First-principles data

Fe2AsN [P4/mmm, No. 123] was studied in r2SCAN, where its calculated band gap equals 0.0 eV.
CuC [R-3m] was studied in r2SCAN+rVV10, where its calculated band gap equals 0.0 eV.
SrW2Ni [I4/mmm] was studied in r2SCAN, where its calculated band gap equals 0.0 eV.
Within GW (G₀W₀@HSE06), pyrite platinum pernitride is found to have a calculated band gap of 2.5 eV.
Ca2NF (calcium nitride fluoride) [R-3m, No. 166] was studied in HSE06, where its calculated band gap equals 3.1 eV.
Within HSE06, Li11Nb12O36 [P1] is found to have a calculated band gap of 2.4 eV.
Within r2SCAN, Al2Ge3N4 [P1, No. 1] is found to have a calculated band gap of 0.6 eV.
ZnSiN2 (zinc silicon nitride) [P41212, No. 92] was studied in HSE06, where its calculated band gap equals 4.3 eV.
Co2PdBi2 [I4/mmm, No. 139] was studied in r2SCAN, where its calculated band gap equals 0.0 eV.
Mo3O4F4 [P3m1] was studied in HSE06, where its calculated band gap equals 3.5 eV.
K8SrCaW4ReO20(AsO4) [P1, No. 1] was studied in HSE06, where its calculated band gap equals 4.0 eV.
Co2Be [I4/mmm] was studied in r2SCAN, where its calculated band gap equals 0.0 eV.
Within HSE06+D3, MgGeO2(OH)2 [P21, No. 4] is found to have a calculated band gap of 5.7 eV.
Within r2SCAN+rVV10, FeTe [Cmme] is found to have a calculated band gap of 0.5 eV.
Within HSE06, BeB4C2N2 [Pnma, No. 62] is found to have a calculated band gap of 1.2 eV.
Sr2CaSi2O7 [P-421m, No. 113] was studied in HSE06, where its calculated band gap equals 5.8 eV.
Within r2SCAN, SmYMn2AlGe2Si [Amm2, No. 38] (remark: 4f levels left out) is found to have a calculated band gap of 0.0 eV.
Within HSE06, Th3Ni3Bi4 [P4/nmm, No. 129] is found to have a calculated band gap of 0.0 eV.
FeNb4Te4 [P4/mcc] was studied in r2SCAN, where its calculated band gap equals 0.0 eV.
Bi3GaSe6 [Pnma, No. 62] was studied in r2SCAN+rVV10, where its calculated band gap equals 1.4 eV.
Within r2SCAN+rVV10, ScCr2As3 [R3m, No. 160] is found to have a calculated band gap of 0.0 eV.
Within HSE06, Cs3AuSn4 [P-4m2, No. 115] is found to have a calculated band gap of 0.8 eV.
Within r2SCAN, BaCuSeS [Cmce] is found to have a calculated band gap of 1.1 eV.
YPdRuO5 [P21/c, No. 14] was studied in HSE06, where its calculated band gap equals 1.6 eV.